{"formula": "reduced-density amorphous InGaZnO4 (ρ = 4.75 g cm⁻³)", "case": "O atom (bonded to 2 In and 2 Zn; to 1 In and 3 Zn without the defect; 3.02 Å from the defect) at interstitial H (charge -1; as H on metal; nearest metals Zn at 1.6 Å, Zn at 1.7 Å, Ga at 3.7 Å, In at 3.8 Å and Zn at 3.9 Å)", "xc": "LAK on r2SCAN geometries", "remark": "such values missed their lab check; a learned potential made the glass; usually not the lowest form at this charge; includes a lasting rearrangement of the glass", "C_Q(¹⁷O) [MHz]": 2.04}
{"formula": "bare p(2×2) buckled-dimer (100) surface of silicon modified by adding 1.7 HF per square nanometer", "case": "recoil ejection of F from the surface, kick along the outward normal to the F atom, which has 1 F-Si bond to the surface and is outermost, 1.18 nm² cell at 0 K, one trajectory after a recoil of 6.825 eV", "xc": "r2SCAN molecular dynamics", "normal translational energy En of F at time 6.76 fs [eV]": 5.24, "normal translational energy En of F at time 14.83 fs [eV]": 3.39, "normal translational energy En of F at time 23.83 fs [eV]": 2.16, "normal translational energy En of F at time 35.83 fs [eV]": 1.39, "normal translational energy En of F at time 49.33 fs [eV]": 1.05}
{"formula": "Mg-doped polar orthorhombic ZrO2 (Pca2₁) with Mg on 9.38% of cation sites and charge-compensating vacancies on 4.69% of O sites", "case": "stress-free, one quasi-random Zr29Mg3O61 cell, single domain, axis 1 the long one and 3 along the polarization as counted from fluorite", "xc": "DFT-HSE06", "remark": "not checked against measurements; a more distorted form of the stress-free polar phase is lower; functionals disagree widely", "piezoelectric coefficient d33 [pm/V]": -0.3, "d33,f of a substrate-clamped film along the c axis [pm/V]": -1.11}
{"formula": "single-layer NbOCl2 with the NbOI2-type structure", "case": "lowest form kept from a search in a 1×2 cell, on the polar form's lattice, space group Pm", "xc": "r2SCAN+rVV10", "remark": "not checked against measurements; only roughly relaxed, and may have returned to the polar or another known form", "E_rel (reference: polar structure) [meV per 8-atom cell]": 3.00, "magnitude of the electrostatic potential step across it [V]": 0.000, "thickness between the outermost atomic planes [angstrom]": 3.91}